alpha-quartz SiO$_{2}$ (P3$_{2}$21), vacancy-Zr pair (VSi–ZrSi), M$_{tot}$ = 1 μ_B at q = +1, M$_{tot}$ = 0 μ_B at q = 0; DD-r2SCAN; (+1/0) donor level above the valence band: 2.84 eV; (+1/0) donor level below the conduction band: 7.74 eV
reaction Ir(MeCp)(chd)* → Ir(MeCp)* + chd* on Ir(211), chd: 1,3-cyclohexadiene; harmonic transition-state theory on rev-vdW-DF2 (remark: this method missed its lab check on barriers; an adsorbate's ring lies on the surface, and has nearly left its metal; DFT didn't follow the whole path; an earlier saddle may be higher); log10 of the forward rate constant in s⁻¹ at 200 °C: 7.2; log10 of the forward rate constant in s⁻¹ at 300 °C: 8.2; log10 of the forward rate constant in s⁻¹ at 400 °C: 8.9
surface reaction Si$_{2}$Cl$_{6}$* → SiCl$_{2}$SiCl$_{3}$* + Cl* on NiSi (111), Ni/Si-terminated, carrying 1.9 Cp per nm² beforehand, lateral cell area: 1.54 nm²; harmonic transition-state theory on optB88-vdW//rev-vdW-DF2 (remark: the same calculation in rev-vdW-DF2 missed its lab check on clean surfaces' barriers; may be too fast, as any rise to the separated fragments isn't counted); log10 of the forward rate constant in s⁻¹ at 200 °C: 6.7; log10 of the forward rate constant in s⁻¹ at 300 °C: 7.7; log10 of the forward rate constant in s⁻¹ at 400 °C: 8.3; log10 of the unblocked reaction probability per gas-surface encounter at 300 °C (no blocking by the layer): -1.4
wurtzite AlN (P6$_{3}$mc), Ge-Ca pair (GeAl–CaAl), charge -1, spin 1/2, about C1 symmetry, nucleus: Al with 4 N at 1.83 to 1.90 Å, 3.27 Å from the atom with the most spin; HSE06 (remark: this charge is never the stable one; the isotropic part lacks core polarization); ²⁷Al isotropic hyperfine coupling constant: 26.4 MHz; ²⁷Al dipolar hyperfine coupling b (A$_{∥}$ = a$_{iso}$ + 2b): 2.35 MHz